Formula	Space group	Case	experiment	Functional	Remark	Result
Al1 B1 N2	-	slab model of the (11$\bar{2}$0) surface, approximately 7 Å thick, {110} in cubic notation, with antimony replacing the outermost aluminum	-	optB88-vdW	-	VBM depth below vacuum 5.13 eV
yttrium scandium gallium nitride (YScGaN$_3$)	P3m1, #156	neutral Y$_\text{Ga}$, calculated in a cell of 24 atoms	-	GGA-PBEsol	-	mean outward relaxation of the nearest neighbours around the defect 0.086 Å; largest displacement of a host atom 0.100 Å
Mo (molybdenum)	Im$\bar{3}$m, #229	-	-	GGA-PBE	-	average DOS within approximately ±0.4 eV of the Fermi level 0.675 states/eV per atom
Se (selenium)	C2, #5	-	Se (amorphous): Young's modulus 10 GPa, Poisson's ratio 0.329 (glass); Se (trigonal gray, P3121): shear modulus 6.6 GPa (polycrystal)	PBE+D3(BJ)	-	shear modulus (VRH average) 18.72 GPa; Young's modulus E in the Hill approximation 45.72 GPa; polycrystalline Poisson's ratio ν (Hill average) 0.221
Cs2PtBr6	-	(110) film, about 8 Å thick, with I for the outermost Br	-	GGA-PBEsol	-	mean nearest-neighbor separation 2.773 Å; thickness excluding van der Waals radii 7.594 Å; nearest-neighbor distance between a substituted site and the rest of the film 2.628 Å
C2 Hf5 N3	C2/m, #12	-	-	PET-OMat-S (machine-learned potential)	-	ΔH$_f$ -1.55 eV per atom
C1 Si7	R3, #146	Al$_\text{C}$, 1 out of 4	-	RPBE	-	average DOS within approximately ±0.4 eV of the Fermi level 0.164 states/eV per atom
aluminum hafnium zirconium carbide (Al$_4$HfZrC$_5$)	R3m, #160	neutral V$_\text{C}$ (site 1 of 5), calculated in a cell of 33 atoms	-	GGA-PBEsol	-	average DOS within approximately ±0.4 eV of the Fermi level 0.149 states/eV per atom
copper nickel oxide (Cu$_5$NiO$_8$)	R$\bar{3}$m, #166	-	-	GGA-PBEsol	doubtful: it includes the strain energy of another functional's geometry	excess enthalpy over a mechanical mixture of Fd$\bar{3}$m Ni$_3$O$_4$ and Fd$\bar{3}$m Cu$_3$O$_4$ -41.46 meV atom⁻¹
Bi1 Mn1 Sb1 Te4	R3m, #160	freestanding sheet, thickness of 2 layers	-	PBE+D3(BJ)	-	energy of cleavage 0.46 J/m²
ordered W$_{0.6}$Mo$_{0.4}$	C2/m, #12	(001) slab, film thickness 10.0 Å	-	r²SCAN	-	E$_{surf}$ 3.54 J/m²
LaLiOS	P4/nmm	-	-	GGA-PBE	-	lattice parameter a 4.021 Å; length of lattice vector c 8.775 Å
Ru (ruthenium)	-	slab model of the (0001) surface, thickness of about 8 Å, with substitution of the outermost Ru by Fe	-	vdW-DF-cx	-	WF 4.62 eV
VS$_2$ (vanadium disulfide)	P$\bar{3}$m1, #164	freestanding sheet, 1-layer-thick film	-	DFT-LDA	-	WF 5.72 eV
yttrium scandium indium nitride (YScInN$_3$)	Imm2, #44	(010) slab, film thickness 9.5 Å	-	GGA-PBE	-	calculated smallest direct gap 1.456 eV
As2 In7 P5	Cm, #8	neutral As$_\text{In}$ (site 4 of 4), 28-atom supercell, referenced to the pure elements	-	PET-MAD-S 1.6 (machine-learned potential)	-	defect formation enthalpy ΔH$_f$ 2.16 eV
tantalum vanadium oxide (TaVO$_5$)	Pmn2$_1$, #31	(100) slab, film thickness 7.5 Å	-	PET-OMAD-S (machine-learned potential)	-	E$_{surf}$ 0.44 J/m²
indium aluminum arsenide (InAl$_2$As$_3$)	I$\bar{4}$m2, #119	(100) slab, film thickness 4.1 Å	-	GGA-PBEsol	-	electron affinity χ 3.76 eV
titanium manganese silicide (TiMnSi$_2$)	Pmn2$_1$, #31	-	-	GGA-PBEsol	-	ΔH$_f$ -0.59 eV per atom
As1 In3 P1 Sb1	-	slab model of the (100) surface, film thickness ca. 9 Å, Miller indices {100} in the underlying tetragonal lattice, Bi substitution at the outermost As positions	-	SCAN	-	VBM depth below vacuum 4.38 eV
As1 Cl1 Fe1	Pmn2$_1$, #31	(010) slab, film thickness 5.7 Å	-	GGA-PBEsol	doubtful	calculated VBM–CBM gap 0.00 eV
NbWS2Se2	Cm	-	-	DFT-LDA	-	average DOS within approximately ±0.2 eV of the Fermi level 0.500 states/eV per atom
sodium iron zinc arsenide (Na$_2$FeZnAs$_2$)	P$\bar{4}$m2, #115	neutral V$_\text{Fe}$, calculated in a cell of 24 atoms	-	GGA-PBEsol	not the ground state	average DOS within approximately ±0.4 eV of the Fermi level 0.521 states/eV per atom; electron spin polarization in an energy window around E$_F$ -47.51 %; net μ$_{spin}$ per cell 9.514 Bohr magnetons; largest local spin magnetic moment μ$_{spin}$ 2.660 Bohr magnetons
Mg2SnSiO6	R3	neutral Mg-on-Sn antisite, 40-atom cell, from the pure elements	-	GGA-PBEsol	-	defect formation enthalpy ΔH$_f$ 1.93 eV